Calculated properties

Compound	System	Method	Remark	¹⁷O quadrupole coupling C_Q (eQV_zz/h) [MHz]
low-density a-InGaZnO4 (ρ = 5.53 g/cm³)	O atom (bonded to 3 Ga; 3.94 Å from the defect) at interstitial H (charge -1; as H on metal; nearest metals Zn at 1.8 Å, In at 1.9 Å, Ga at 2.6 Å, Zn at 2.7 Å and Ga at 3.4 Å)	HSE06 on r2SCAN geometries	such values missed their lab check; a learned potential made the glass; usually not the lowest form at this charge	5.09